crystal & space group & system & functional & result \\
\hline
ReSSe & Cm & - & rev-vdW-DF2 & density of states within about 0.2 eV of the Fermi level 0.256 states/eV per atom \\
Ti2Mn2Co2GaAl & P-4m2 & - & GGA-PBEsol & density of states within about 0.2 eV of the Fermi level 1.081 states/eV per atom; spin polarisation near the Fermi level -89.42 %; largest spin moment on one atom 0.890 μB; magnetocrystalline anisotropy (positive for an easy axis) 0.000 meV/atom; magnetocrystalline anisotropy per volume (positive for an easy axis) 0.003 MJ/m³; orbital moment of the most magnetic element 0.044 μB \\
VNi6Si & P4/mmm & - & AM05 & density of states within about 0.2 eV of the Fermi level 0.764 states/eV per atom \\
Cr2 Hf3 Si4 Ti1 & Amm2 & +2% uniaxial strain along [100] & GGA-PBEsol & density of states within about 0.2 eV of the Fermi level 0.547 states/eV per atom; energy relative to the unstrained cell 3.669 meV/atom; uniaxial stress, positive in tension 3.853 GPa \\